DFT results

crystal  symmetry  system  functional  remark  result
Al6ZrSc2  P6/mmm  neutral V_{Zr} defect, 54-atom cell  DFT-HSE06  -  density of electronic states g(E) within roughly 0.4 eV on either side of the Fermi level 0.300 states/eV per atom
IrCaB  C2/m  -  r²SCAN+SOC  -  density of electronic states g(E) within roughly 0.4 eV on either side of the Fermi level 0.280 states/eV per atom
Mo4TaSi3  C2/c  neutral Mo_{Si} defect (next to 8 Mo and 2 Si), 32-atom cell  DFT-HSE06  -  density of electronic states g(E) within roughly 0.4 eV on either side of the Fermi level 0.501 states/eV per atom
Heusler InNi2Zr  -  Ti_{Zr} defect, 1 in 8  DFT-PBEsol  -  density of electronic states g(E) within roughly 0.4 eV on either side of the Fermi level 0.734 states/eV per atom
Ni3Ti5  P4/mmm  Mn_{Ti} defect (14-fold site), 1 in 20  DFT-HSE06  -  density of electronic states g(E) within roughly 0.4 eV on either side of the Fermi level 0.646 states/eV per atom
WTa2HfSi2  Fmm2  -  r²SCAN+D3(BJ)-ATM  -  density of electronic states g(E) within roughly 0.4 eV on either side of the Fermi level 0.560 states/eV per atom
ZrNi2Si2  I4/mmm  Co substituting for Ni, 1 in 10  DFT-r2SCAN  -  density of electronic states g(E) within roughly 0.4 eV on either side of the Fermi level 0.526 states/eV per atom; spin polarisation in the vicinity of the Fermi level -6.77 %; total spin magnetic moment of the cell 2.023 μ_B; maximum local spin moment 1.134 μ_B
WS2O  P6/mmm  -  DFT-PBEsol  -  density of electronic states g(E) within roughly 0.4 eV on either side of the Fermi level 0.370 states/eV per atom
A15 PtCr3  -  Sn_{Pt} defect, 25% Sn  WC  -  density of electronic states g(E) within roughly 0.4 eV on either side of the Fermi level 1.174 states/eV per atom
RhRu5  C2/m  -  r²SCAN+rVV10  -  density of electronic states g(E) within roughly 0.4 eV on either side of the Fermi level 0.819 states/eV per atom
Mo2WZrS8  P-6m2  Fe_{Mo} defect, 1 in 6  rVV10  -  density of electronic states g(E) within roughly 0.4 eV on either side of the Fermi level 0.274 states/eV per atom; spin polarisation in the vicinity of the Fermi level 26.35 %; total spin magnetic moment of the cell 1.937 μ_B; maximum local spin moment 1.256 μ_B
AgIr2Mg6  P-3m1  -  rev-vdW-DF2  -  density of electronic states g(E) within roughly 0.4 eV on either side of the Fermi level 0.382 states/eV per atom
ordered CuIn1.5Ga0.5  P-4m2  -  DFT-PBEsol  -  density of electronic states g(E) within roughly 0.4 eV on either side of the Fermi level 0.316 states/eV per atom
Pt9NbSc2  P4/mmm  -  LDA+U  -  density of electronic states g(E) within roughly 0.4 eV on either side of the Fermi level 0.403 states/eV per atom
Ta2Te3  -  I_{Te} defect (site 1 of 3) in a sheet, 1 in 18  DFT-HSE06  -  density of electronic states g(E) within roughly 0.4 eV on either side of the Fermi level 0.189 states/eV per atom
CsCl-type PdCa  Pm-3m  neutral V_{Pd} defect, 32-atom cell  HSE03  -  density of electronic states g(E) within roughly 0.4 eV on either side of the Fermi level 0.341 states/eV per atom
CoNdSi3  I4mm  -  DFT-PBEsol  -  density of electronic states g(E) within roughly 0.4 eV on either side of the Fermi level 1.347 states/eV per atom; spin polarisation in the vicinity of the Fermi level 75.38 %; maximum local spin moment 3.093 μ_B
ZnBa2  I4/mmm  -  rMS-RPBEl  -  density of electronic states g(E) within roughly 0.4 eV on either side of the Fermi level 0.963 states/eV per atom
Sc5CO5  C2/m  neutral Sc_{i} defect, 33-atom cell  DFT (LDA)  -  density of electronic states g(E) within roughly 0.4 eV on either side of the Fermi level 0.240 states/eV per atom
AlFe2Ge  Pm-3m  neutral Al_{Ge} defect (site 2 of 2), 32-atom cell  r²SCAN+rVV10  -  density of electronic states g(E) within roughly 0.4 eV on either side of the Fermi level 0.617 states/eV per atom; spin polarisation in the vicinity of the Fermi level -38.77 %; total spin magnetic moment of the cell 3.978 μ_B; maximum local spin moment 1.032 μ_B
CdSn7O8  P4mm  Li substituting for Sn (site 1 of 7), 1 in 14  r²SCAN+D3(BJ)  -  density of electronic states g(E) within roughly 0.4 eV on either side of the Fermi level 0.137 states/eV per atom
Al9CuMo2  P312  neutral V_{Mo} defect (next to 12 Al), 36-atom cell  v2-sregTM  -  density of electronic states g(E) within roughly 0.4 eV on either side of the Fermi level 0.463 states/eV per atom
In7Pd3  Im-3m  Na_{In} defect (7-fold site), 1 in 28  DFT-r2SCAN  doubtful  density of electronic states g(E) within roughly 0.4 eV on either side of the Fermi level 0.254 states/eV per atom
WMoCuAl9  P312  Ga substituting for Al (site 4 of 4), 1 in 27  DFT-r2SCAN  -  density of electronic states g(E) within roughly 0.4 eV on either side of the Fermi level 0.455 states/eV per atom